Computed values

Mg2O3Zn [P3m1, trigonal], point defect In_Zn (site 1 of 2), substituted fraction x = 1/6
functional: revPBE
remark: doubtful: it includes the strain energy of another functional's geometry
ΔE_sub: 1.3 eV

IrPt, (010) surface slab, approx. thickness 8 Å, Ni instead of the outermost Ir
functional: DFT (PBE)
vacuum work function: 5.1 eV

zinc-blende HgSe [F-43m], (110) surface, 8.7 Å film
functional: DFT (LDA)
calculated band gap: 0.6 eV
lab value: bulk HgSe (F-43m): band gap = 0.0 eV (zero-gap material)

(010)-oriented ordered W0.2Mo0.8 surface [Fmmm, orthorhombic], 4.4 Å thick film
functional: EAM (force field)
surface energy γ: 2.2 J/m2

Al2PAs [Cm]
functional: GFN1-xTB (tight binding)
bulk modulus K: 69 GPa

ordered Sc0.25In0.75N [P-43m, cubic]
functional: DFT (PBE)
enthalpy of mixing ΔH_mix from the F-43m end members ScN and InN: 9.138 meV/atom

(11-20)-oriented N2NbV surface [P3m1, trigonal], 4.7 Å thick film
functional: DFT (PBE)
vacuum work function: 3.6 eV

ordered ZnSe0.5Te0.5 [P-4m2, tetragonal]
functional: DFT (PBE)
calculated max. energy gap near E_F: 1.029 eV
calculated E_LUMO − E_HOMO: 1.029 eV
lab value: ZnSe0.5Te0.5 (alloy, F-43m): band gap = 2.3 eV